DFT results

Ga₂S₄Zn [#39]
functional: PET-OMAD-S (machine-learned potential)
energy relative to the I-4 ordering: 14.06 meV per atom

NaLiGa2Te4 [P-421m]
functional: PW91
remark: doubtful: it includes the strain energy of another functional's geometry
energy relative to the I-4 ordering: 106.4 meV per atom

ordered In₀.₅Ga₀.₂₅Al₀.₂₅N [#42]
functional: GFN1-xTB (tight binding)
energy relative to the I-4 ordering: 17.12 meV per atom

GaAl2BN4 [Ama2]
functional: AM05
remark: doubtful: it includes the strain energy of another functional's geometry
energy relative to the I-4 ordering: 2.589 meV per atom

CdIn₂Te₄ [#1]
functional: DFT (PBE)
energy relative to the I-4 ordering: 11.09 meV per atom

BaO₆SnSrTi [#131]
functional: r2SCAN0
remark: doubtful: it includes the strain energy of another functional's geometry
energy relative to the I-4 ordering: -4.681 meV per atom

AlCuSe₄Si [#40]
functional: DFT (PBE)
energy relative to the I-4 ordering: 131.8 meV per atom

Ag2GaAlS4 [Aem2]
functional: HSE03
remark: doubtful: it includes the strain energy of another functional's geometry
energy relative to the I-4 ordering: 68.55 meV per atom

ZnGa2Se4 [Ama2]
functional: PBE+D3(BJ)
energy relative to the I-4 ordering: 18.43 meV per atom

ordered In₀.₂₅Ga₀.₂₅Al₀.₅N [#121]
functional: PET-OMat-S (machine-learned potential)
energy relative to the I-4 ordering: 9.316 meV per atom

Mg2SnSiN4 [Aem2]
functional: DFT (PBE)
remark: doubtful: it includes the strain energy of another functional's geometry
energy relative to the I-4 ordering: 40.20 meV per atom

GaHgInTe₄ [#40]
functional: optB88-vdW
energy relative to the I-4 ordering: 31.69 meV per atom

ordered BeSn₀.₅Si₀.₅N₂ [#40]
functional: r2SCAN meta-GGA
remark: doubtful: it includes the strain energy of another functional's geometry
energy relative to the I-4 ordering: 80.17 meV per atom

Au₂Se₄SnZn [#39]
functional: DFT-LDA
remark: doubtful: it includes the strain energy of another functional's geometry
energy relative to the I-4 ordering: 47.64 meV per atom

In₂Se₄Zn [#39]
functional: DFT (PBEsol)
energy relative to the I-4 ordering: 9.200 meV per atom

CdGa₂Se₄ [#1]
functional: PET-OMat-S (machine-learned potential)
energy relative to the I-4 ordering: 29.79 meV per atom